harmonic transition-state theory on rev-vdW-DF2 gives the reaction Rh(C2H4)2(acac)* → Rh(C2H4)(acac)* + C2H4* on Rh(111) precovered with 11.4 Al per nm² (1.57 nm² cell, acac: acetylacetonate) (remark: this method missed its lab check on clean surfaces' barriers; the surface itself rearranges; it may split as it lands; the layer has a lower arrangement that the search missed; the barrier may be far too high, as the path may not begin at the reactant's lowest pose; the search may have missed a lower arrangement of the layer; may be too fast, as any rise to the separated fragments isn't counted) a log10 of the forward rate constant in s⁻¹ at 200 °C of 0.9, a log10 of the forward rate constant in s⁻¹ at 300 °C of 3.2 and a log10 of the forward rate constant in s⁻¹ at 400 °C of 4.9.
r2SCAN ΔSCF gives a Zn atom (neighbours O at 1.85, 1.90 and 1.94 Å; nearest metal Ga at 2.98 Å; 2.41 Å from the defect) at an O vacancy (charge +2; the missing O was bonded to 2 Ga and 1 Zn; nearest metals Ga at 1.6 Å, Ga at 2.0 Å, Zn at 2.4 Å, Ga at 3.3 Å and Zn at 3.3 Å) in a-In–Ga–Zn–O with cation ratio In:Ga:Zn = 1:3:6 (remark: not checked against measurements; a learned potential made the glass; includes a lasting rearrangement of the glass; without the cell's charged background, about 0.2 eV higher per unit of positive charge) a Zn 2p core-level binding energy shift relative to the Zn average in the defect-free film of 1.11 eV.